Computed values

r²SCAN+rVV10 run on P2Se (P2_1/m) finished: calculated minimum vertical gap between the valence and conduction bands = 0.58 eV
DFT-HSE06 run on S3Tm2 (P2_1/m) (remark: 4f levels left out) finished: calculated minimum vertical gap between the valence and conduction bands = 1.98 eV
DFT-HSE06 run on TlNi(CO3)2 (R-3) finished: calculated minimum vertical gap between the valence and conduction bands = 1.11 eV, calculated band gap with SOC = 0.88 eV
DFT-HSE06 run on As3Ca2 (P2/c) finished: calculated minimum vertical gap between the valence and conduction bands = 0.91 eV, calculated band gap with SOC = 0.64 eV